{"formula": "AlFe2Sc4Si3", "sg": "No. 8", "xc": "r2SCAN", "formation energy [eV/atom]": -0.61}
{"formula": "CuBa3O2F4", "sg": "No. 11", "xc": "r2SCAN+rVV10", "remark": "the magnetic order is undecided", "largest atomic moment [μB]": 0.57, "magnetisation [T]": 0.06, "lead of parallel spins over the best other order [meV per magnetic atom]": 0.0}
{"formula": "Fe15Mn2Y2", "sg": "No. 166", "xc": "r2SCAN", "largest atomic moment [μB]": 3.57, "magnetisation [T]": 1.96, "size of the spin polarisation at Fermi level [%]": 63, "lead of parallel spins over the best other order [meV per magnetic atom]": 48}
{"formula": "lithium thioantimonate (Li3SbS4)", "sg": "No. 161", "xc": "r2SCAN", "volume [Å³/atom]": 21.7}